First-principles data

We ran r2SCAN+rVV10 on a top In atom (originally bonded to 6 F) carrying 3 OH (the surface has 3 F fewer) on InF₃(011̄2) (1.17 nm² surface cell) and found that its Bader partial charge on the indium atom is 2.12 e, its total ligand charge by Bader partitioning is -1.85 e, its In atom outward displacement is -0.04 Å, its bond length from the In atom to its nearest bonded surface atom is 2.12 Å and its number of surface bonds retained by the In atom is 3.
When In on Al's site in Al8SbAs7 (F-43m) (an ordered alloy, on the 16e site with 4 As neighbours at a mean 2.48 Å) is calculated with DFT-r2SCAN, the QTAIM charge of the In atom with the defect in the 0 charge state is 0.85 e.